crystal	space group	case	method	remark	result
NbVRu2	P4/mmm	neutral Ru antisite on the vanadium site, 32-atom cell, from the pure elements	PET-OMat-S (machine-learned potential)	-	energy of formation 1.78 eV
In2NP	P3m1	substitutional Ge impurity at the In site (site 2 of 6), 1 in 18	r2SCAN	doubtful	substitutional energy -0.12 eV
CaAg3Ga3	P21/m	-	SevenNet-l3i5 (machine-learned potential)	-	arithmetic mean of the Voigt and Reuss shear moduli 13.86 GPa; Hill Young's modulus EH 38.76 GPa; Poisson's ratio (Voigt–Reuss–Hill average) 0.398; longitudinal sound velocity vl (polycrystalline) 3.428 km s⁻¹; transverse acoustic velocity vT in polycrystalline form 1.409 km s⁻¹; elastic Debye temperature θD 176.5 K
Rh4InSe8(001) surface	F-43m	10.5 Å film	PBEsol	-	work function Φ 5.20 eV